DFT-LDA run on Al2MgSe4 (space group #82), neutral V_Al defect (site 1 of 2), supercell of 35 atoms finished: net spin moment of the cell = 1 μB, largest spin moment on one atom = 0.426 μB
r2SCAN+D3(BJ) run on Zn3Cd2Be2S7 (space group #8), neutral V_Be defect (site 1 of 2), supercell of 42 atoms (remark: doubtful: the moment doesn't fit the electron count, so bands are partly filled on this k-mesh) finished: net spin moment of the cell = 1.333 μB, largest spin moment on one atom = 0.244 μB
rVV10+U run on VAlO4 (space group #216), Ti_V defect, 25% Ti substitution (remark: doubtful) finished: net spin moment of the cell = 0.002 μB, largest spin moment on one atom = 0.000 μB
TM run on TiI2O7 (space group #36), N_O defect (site 1 of 4), 1/28 substitution finished: net spin moment of the cell = 1.008 μB, largest spin moment on one atom = 0.500 μB